First-principles data

* film of Ni(001) on BaSO4(100): r²SCAN+rVV10 with HSE06 band edges electron barrier 3.24 eV
* Fm-3m NaCl(100) on Fd-3m CoAl2O4(100): r²SCAN+rVV10 with HSE06 band edges valence offset (film less substrate) -1.77 eV, conduction offset (film less substrate) -0.17 eV
* Sb contact on diamond(110): r²SCAN with HSE06 band edges (remark: this method failed its lab check) electron barrier 4.32 eV, hole barrier 0.98 eV
* fcc Cu(111) grown on monoclinic YTaO4(010): r²SCAN+rVV10 (remark: this method failed a lab check: work of separation) work of separation 0.67 J/m²
* rhombohedral Bi4Se3(0001) grown on monoclinic TaTe2(20-1): r²SCAN+rVV10 work of separation 0.37 J/m², shortest distance across 3.49 Å, contact potential -0.72 eV
* a-Al2Hf2O7/ML MoTe2: r²SCAN with hybrid band edges (remark: a learned potential made the glass; this method failed its lab check) electron barrier 1.76 eV, hole barrier 3.509 eV
* Hf5Si3 on Ga2AsP(110): r²SCAN with HSE06 band edges (remark: this method failed its lab check) electron barrier 0.73 eV, hole barrier 1.08 eV
* Os(0001) on PbWO4(101) (scheelite structure): r²SCAN+rVV10 (remark: this method failed a lab check: a work of adhesion's change between two substrates) work of separation 0.84 J/m², work of adhesion (at most twice the metal's surface energy) 0.84 J/m², contact angle 140 degrees
* tetragonal Hf3Te2(001) grown on orthorhombic TlF(100): r²SCAN+rVV10 shortest distance across 3.85 Å, interface dipole -0.04 eV
* fcc Al(111) grown on hexagonal perovskite Ba5Ta4O15(0001): r²SCAN+rVV10 (remark: this method failed a lab check: work of separation) work of separation 0.54 J/m²
* film of Mo(110) on Ti-terminated CaTiO3(010): r²SCAN+rVV10 spacing 1.65 Å
* tetragonal ZnGeAs2(110) with a zinc-blende BeTe(110) overlayer: r²SCAN+rVV10 with HSE06 band edges (remark: not checked against measurements) valence offset (film less substrate) -0.41 eV, conduction offset (film less substrate) 0.96 eV
* Ti(10-11)/ML MoS2 junction: r²SCAN+rVV10 (remark: the sheet didn't stay whole) unrelaxed work of separation 3.551 J/m², spacing 1.627 Å, work function of the contact 4.202 eV, change of vacuum level on adding the sheet 0.825 eV
* Cu(001) on B-ended MgB2(0001) (aluminium diboride structure): r²SCAN+rVV10 work of separation 4.06 J/m², work of adhesion (at most twice the metal's surface energy) 4.04 J/m², contact angle 0 degrees, spacing 1.71 Å
* HfOs contact on GaN(0001): r²SCAN with HSE06 band edges (remark: this method failed its lab check) electron barrier 0.67 eV, hole barrier 2.49 eV
* ZrGe on AlN(000-1): DFT-r2SCAN interface energy 2.33 J/m²
* interface of Zn0.5Cd0.5S with In0.5625Al0.4375As0.3125P0.6875, strained to Ge0.96875Sn0.03125 (110): HSE06 + SOC hole barrier from the first layer into the second -1.025 eV, theoretical first layer's gap 2.495 eV, theoretical second layer's gap 1.892 eV
* InSb/In0.625Al0.375Sb on InSb(110): HSE06 + SOC electron barrier from the first layer into the second 0.258 eV, hole barrier from the first layer into the second 0.093 eV, theoretical first layer's gap 0.077 eV, theoretical second layer's gap 0.428 eV
* hexagonal MoSe2(0001) grown on palmierite-type Ba3P2O8(0001): r²SCAN+rVV10 work of separation 0.33 J/m², shortest distance across 3.61 Å, interface dipole 0.36 eV
* Zr6FeAl2 contact on 3C-SiC(001): DFT-r2SCAN interface energy 1.58 J/m²
* I4/mmm La2BiO2(101) on P4/nmm LaOF(101): r²SCAN+rVV10 shortest distance across 2.40 Å, interface dipole -0.27 eV
* ScPd3 on GaN(000-1): DFT-r2SCAN interface energy 0.95 J/m²
* trigonal Nd2O2Se(0001) with a tetragonal ZnP2(001) overlayer: r²SCAN+rVV10 with HSE06 band edges (remark: 4f levels left out) valence offset (film less substrate) 0.48 eV, conduction offset (film less substrate) -0.38 eV
* zinc-blende ZnTe(110) grown on tetragonal CdSnP2(101): r²SCAN+rVV10 work of separation 0.58 J/m², shortest distance across 2.27 Å, interface dipole -0.06 eV